Calculated properties

Crystal & Symmetry & System & Theory & Remark & Result & measured \\
\hline
CaCoOS & Cmc21, no. 36 & - & DFT (LDA) & - & net magnetic moment 0.0 μB/atom & - \\
Mg2SnSiP4 & I-4 & - & PET-OMat-S (machine-learned potential) & - & bulk modulus 63 GPa & - \\
CaTiSnO5 & C2/c & - & r2SCAN+D3(BJ)-ATM & - & hole mass (harmonic mean over directions) 1.904 m_e & - \\
Cu3Sn & I4/mmm, no. 139 & - & OFR2 & - & density of states within about 0.2 eV of the Fermi level 0.234 states/eV per atom; mean Fermi velocity 9.880 10⁵ m/s & - \\
InGa2PAs2 & P3m1, no. 156 & - & PET-MAD-S 1.6 (machine-learned potential) & - & mean lattice thermal conductivity at 300 K 16.69 W/(m K); lattice thermal conductivity across the c axis at 300 K 18.73 W/(m K); lattice thermal conductivity along the c axis at 300 K 12.60 W/(m K); mean lattice thermal conductivity at 300 K with a single isotope of each element 16.86 W/(m K) & - \\
ordered Na0.25Li0.75CuS & C2/m, no. 12 & - & DFT (PBEsol) & doubtful & static dielectric constant 28 & - \\
MgCdVO4 & Cm & - & hybrid DFT (HSE06) & - & volume 12 Å³/atom & - \\
MgAgZn & I4mm, no. 107 & - & DFT (PBEsol) & doubtful & resistivity times mean free path, ρλ (along c) 12.23 10⁻¹⁶ Ω m² & - \\
Cs2PdH6 & Fm-3m, no. 225 & - & DFT (r2SCAN) & - & density 3.446 g/cm³; mean distance to the nearest neighbour 1.988 Å; lattice constant a 9.001 Å; mean distance from the Cs site to its 12 nearest neighbours 3.242 Å & - \\
rock-salt ZrC & - & +2% uniaxial strain along [111] & HSEsol & without LO-TO splitting & highest zone-center phonon frequency 433 cm-1 & unstrained ZrC (Fm-3m): zone-centre TO phonon 13 THz (zone-centre optical mode, TO and LO not distinguished) \\
SnTi3S8 & C2/m & - & rVV10 & - & lowest optical phonon at the zone centre (negative if imaginary) -121.5 cm⁻¹ & - \\
ZrGaAl2 & I4/mmm, no. 139 & - & AM05 & - & density of states within about 0.2 eV of the Fermi level 0.315 states/eV per atom; mean Fermi velocity 6.567 10⁵ m/s & - \\
MnGa2S2O2 & C2, no. 5 & - & DFT (r2SCAN) & not the ground state & formation energy -1.4 eV/atom & - \\
ordered HgW0.5Mo0.5N2 & P-6m2, no. 187 & - & MACE-MPA-0 (machine-learned potential) & doubtful: it relaxed to a cell whose proportions differ from the given one's by over 8% & lowest optical phonon at the zone centre (negative if imaginary) -36.90 cm⁻¹ & - \\
Rb2ZnSiTe4 & I-42m, no. 121 & - & DFT (PBEsol) & - & elastic Debye temperature 152.3 K & - \\
ferroelectric NaNO2 & - & - & DFT (PBEsol) & - & lowest optical phonon at the zone centre (negative if imaginary) 130.9 cm⁻¹ & - \\
LaYRhCu & Amm2 & - & r2SCAN+rVV10 & - & density of states within about 0.2 eV of the Fermi level 0.623 states/eV per atom; mean Fermi velocity 4.193 10⁵ m/s & - \\
ScHfV2P2 & I4mm & - & r2SCAN+SOC & - & formation energy -1.2 eV/atom & - \\
CoB & Cmcm & - & DFT (r2SCAN) & - & density of states within about 0.2 eV of the Fermi level 0.323 states/eV per atom; mean Fermi velocity 3.318 10⁵ m/s & - \\
Cu3AgIn & Cm, no. 8 & - & DFT (r2SCAN) & - & lattice constant a 8.066 Å; lattice constant b 4.097 Å; lattice constant c 5.625 Å; density 9.429 g/cm³; mean distance to the nearest neighbour 2.587 Å; β of the conventional cell 128.5 ° & - \\
BaGe2O5 & P-1, no. 2 & - & rigid-ion Morse (force field) & - & bulk modulus 100 GPa & - \\
V2CuPd5 & I4/mmm, no. 139 & - & r2SCAN+SOC & - & formation energy -0.2 eV/atom & - \\
Ti2MoC & C2/m, no. 12 & - & MS-B86bl & - & density of states within about 0.2 eV of the Fermi level 0.738 states/eV per atom; mean Fermi velocity 3.099 10⁵ m/s & - \\
ZnAlPS & R3m, no. 160 & +2% biaxial strain in the (10-10) plane & DFT (PBEsol) & - & calculated band gap 1.7 eV & - \\